Calculated properties

| crystal | space group | case | theory | result |
|---|---|---|---|---|
| Zn2CdSe3 | Cc | - | DFT (r2SCAN) | density 5.40 g/cm^3; decomposition energy (negative if stable) 8 meV per atom; cohesive energy Ec 2.75 eV/atom |
| V2NbB4 | Immm | - | DFT (r2SCAN) | minimum plasma frequency over all directions 4.57 eV; intraband plasma frequency maximised over crystal directions 5.26 eV; plasma frequency along the a axis 5.26 eV; ωp,b 4.57 eV; plasma frequency ωp along c 4.72 eV; √⟨v_F²⟩ 4.77 10⁵ m/s |
| Cu2LiSi | Fm-3m | - | r2SCAN, from the Fermi surface | ⟨ωp⟩ 7.78 eV |
| Sn5Sr3(111) | Cmcm | - | DFT (r2SCAN) | surface energy 0.50 J m⁻² |
| CuCd2P2O8 | P-1 | - | r2SCAN+U | modulus of rigidity (G) 30 GPa; Young's modulus 80 GPa |
| La4Zn2O | Fd-3m | - | DFT (r2SCAN) | calculated band gap 0.00 eV |
| SrLaAl3O7 | Cmm2 | - | hybrid DFT (HSE06) | calculated band gap 6.10 eV |
| RhCuGa2 | Fm-3m | - | DFT (r2SCAN) | ωp,mid/ωp,max (principal values) 1; solar absorptance of a flat surface 34 %; luminous transmittance in daylight (10 nm film) 42 %; localized surface plasmon resonance quality factor −ε1/ε2 at 633 nm 0.03; spectral reflectance at 633 nm 37 %; polarization-dependent reflectance difference (633 nm) 0 points |
| delafossite silver gallium oxide | R-3m | - | DFT (r2SCAN) | modulus of rigidity (G) 49 GPa; Young's modulus 133 GPa |
| NbInS2 | P-6m2 | - | DFT (r2SCAN) | volume per atom 20.2 Å³ per atom |
| SnMnNa2S4 | P2/m | - | r2SCAN+rVV10 | modulus of rigidity (G) 35 GPa; Young's modulus 86 GPa |
| Ni3P3O11 | P21/c | gap: HSE06, wavelength: 365, period: 100, width: 30, height: 150 | r2SCAN with the gap of HSE06, with independent particles | film RI at 365 nm 1.88; 365 nm k value of the film 0.22 |
| In2CuCa | Cmcm | - | DFT (r2SCAN) | minimum over directions of the phonon-limited resistivity ρ at 300 K (r2SCAN, with SOC correction if any) 12.56 μΩ·cm |
| LuTiO3 | Pnma | - | r2SCAN+U | thermal-conductivity-weighted median phonon mean free path Λ50 at 300 K (Boltzmann transport, r2SCAN with Hubbard U) 32.6 nm; r2SCAN+U BTE 4ph share of heat-carrying phonon scattering at T = 300 K 8.8 % |
| Sc3Sb2Se | P-3m1 | - | r2SCAN+rVV10 | modulus of rigidity (G) 48 GPa; Young's modulus 118 GPa |
| monazite-type strontium selenate | - | - | Boltzmann equation in r2SCAN | off-diagonal share of the lattice thermal conductivity at 300 K from r2SCAN Boltzmann transport 23.41 %; ratio of maximum to minimum directional lattice thermal conductivity at 300 K from the Boltzmann transport equation with the r2SCAN functional 1.27; κ_lat along the lowest-conductivity axis (T = 300 K, BTE, r²SCAN) 1.36 W m-1 K-1; mean relative phonon linewidth at 300 K (r2SCAN) 3.5 %; avg. lattice thermal conductivity (LTC) at 300 K with the r2SCAN meta-GGA 1.53 W m-1 K-1 |